Simulation summary

We ran r²SCAN on cobalt disilicide (No. 225) (CaF2-type, under pure shear stress on (110) along [1-10]) and found that its bond length d of the most stretched Si–Si pair at a shear strain of 0% is 2.656 Å, its bond length d of the most stretched Si–Si pair at a shear strain of 1.4% is 2.675 Å, its bond length d of the most stretched Si–Si pair at a shear strain of 3.5% is 2.706 Å, its bond length d of the most stretched Si–Si pair at a shear strain of 7% is 2.759 Å, its bond length d of the most stretched Si–Si pair at a shear strain of 10.5% is 2.817 Å and its bond length d of the most stretched Si–Si pair at a shear strain of 14% is 2.877 Å. We ran r²SCAN on niobium disilicide (No. 180) (C40 crystal, shear plane (11-20), shear direction [0001], cell otherwise free to relax) and found that its bond length d of the most stretched Si–Si pair at a shear strain of 0% is 2.557 Å, its bond length d of the most stretched Si–Si pair at a shear strain of 1.4% is 2.567 Å, its bond length d of the most stretched Si–Si pair at a shear strain of 3.5% is 2.582 Å, its bond length d of the most stretched Si–Si pair at a shear strain of 7% is 2.607 Å, its bond length d of the most stretched Si–Si pair at a shear strain of 10.5% is 2.636 Å and its bond length d of the most stretched Si–Si pair at a shear strain of 14% is 2.666 Å.